Simulation summary

Compound, Symmetry, Case, Theory, Remark, Surface energy [J/m2], lab value
TiGeO4, Cmmm, "(010) facet, thickness t = 9.6 Å", DFT (PBEsol), -, 1.1, -
Pt2CuAl6, P-3m1, "(10-10) facet, thickness t = 10.8 Å", DFT (PBE), -, 1.5, -
Li2F, P-3m1, "(11-20) facet, thickness t = 4.3 Å", DFT (r2SCAN), doubtful: it includes the strain energy of another functional's geometry, 0.5, -
MnNi2Ge2, Cmcm, "(001) facet, thickness t = 9.6 Å", DFT (LDA), doubtful, 0.9, -
Pt3Se4Te2, C2/m, "(010) facet, thickness t = 5.8 Å", DFT (PBE), -, 0.7, -
MgCd3Te4, R3m, "(11-20) facet, thickness t = 11.5 Å", DFT (r2SCAN), doubtful: it includes the strain energy of another functional's geometry, 0.3, -
rh-indium oxide, -, "(0001) facet, thickness t = 4.9 Å", DFT (LDA), -, 1.5, -
PtIrSi2, Pmn21, "(100) facet, thickness t = 5.3 Å", PET-OMAD-S (machine-learned potential), -, 2.0, -
rock-salt PbTe, Fm-3m, "(001) surface, 6.4 Å film", DFT (PBE), doubtful: it includes the strain energy of another functional's geometry, 0.1, -
SiO2, Pna21, "(100) surface, 10.2 Å film", DFT (PBEsol), -, 2.0, "SiO2 (amorphous): mean surface energy = 0.26 J/m² (296 K, total surface energy (enthalpy), heat of solution)"
BaSrBi, Imm2, "(010) facet, thickness t = 8.0 Å", PET-MAD-S 1.6 (machine-learned potential), -, 0.5, -
KLaTi2O6, I-42m, "(100) surface, 5.5 Å film", DFT (PBE), -, 0.6, -
SnGe, P63/mmc, "(10-10) facet, thickness t = 7.1 Å", PET-OMat-S (machine-learned potential), -, 0.4, -
β-tin nitride, -, "(0001) facet, thickness t = 3.4 Å", DFT (r2SCAN), -, 1.0, -
TiClF, P63/mmc, "(11-20) facet, thickness t = 4.0 Å", DFT (r2SCAN), doubtful: it includes the strain energy of another functional's geometry, 0.0, -
MgZnO2, R3m, "(11-20) surface, 8.2 Å film", rigid-ion Morse (force field), -, 1.3, -
Ga3AlAs4, Cm, "(010) facet, thickness t = 10.2 Å", DFT (PBEsol), doubtful: it includes the strain energy of another functional's geometry, 0.6, -
In5P3As2, I-4m2, "(100) facet, thickness t = 6.4 Å", WC, doubtful: it includes the strain energy of another functional's geometry, 0.7, -
Co4Pt2Ni, C2/m, "(100) facet, thickness t = 8.5 Å", optB88-vdW, doubtful: it includes the strain energy of another functional's geometry, 2.4, -
wurtzite CdS, P63mc, "(10-10) surface, 10.7 Å film", DFT (PBEsol), -, 0.4, -
titanium disulfide, Pca21, "(100) facet, thickness t = 12.2 Å", DFT (PBE), -, 0.7, -
CaAg, Cmcm, "(010) surface, 11.4 Å film", PW91, doubtful: it includes the strain energy of another functional's geometry, 0.5, -
ScHgGaO4, R3m, "(11-20) facet, thickness t = 6.7 Å", SevenNet-0 (machine-learned potential), -, 0.5, -
sodium indate, R-3m, "(10-10) facet, thickness t = 3.8 Å", DFT (PBE), -, 1.8, -
AgCoAl, I4mm, "(110) facet, thickness t = 12.2 Å", MACE-MPA-0 (machine-learned potential), -, 1.4, -
WCoCuAl, P4mm, "(110) surface, 7.9 Å film", MACE-MPA-0 (machine-learned potential), -, 2.1, -
PtNi2Cu2Al5, P3m1, "(11-20) surface, 7.9 Å film", SevenNet-l3i5 (machine-learned potential), -, 1.3, -
zinc blende copper(I) chloride, F-43m, "(110) facet, thickness t = 11.2 Å", DFT (LDA), doubtful: it includes the strain energy of another functional's geometry, 0.1, -
Ga2Al3Sb5, C2, "(100) facet, thickness t = 19.4 Å", r2SCAN+rVV10, doubtful: it includes the strain energy of another functional's geometry, 1.1, -
gallium(III) selenide, P6122, "(0001) facet, thickness t = 16.0 Å", PBE+D4, doubtful: it includes the strain energy of another functional's geometry, 0.2, -
rock salt nickel oxide, -, "(001) facet, thickness t = 6.3 Å", DFT (PBE), not the ground state, 0.6, -
lutetium, P63/mmc, "(11-20) facet, thickness t = 6.9 Å", PET-MAD-S 1.6 (machine-learned potential), -, 1.3, -